DFT results

half-Heusler CuMgSb, mercury substitutional on copper (Hg_Cu), 1 in 8; DFT-PBEsol; N(E) within ~0.4 eV of E_F 0.172 states/eV per atom
AuLi2P (space group No. 164), neutral gold antisite on the phosphorus site (Au_P), under +1.2% of biaxial strain in the (0001) plane (on the ordered crystal's own axes), 72-atom cell; PBE+D3(BJ); N(E) within ~0.4 eV of E_F 0.115 states/eV per atom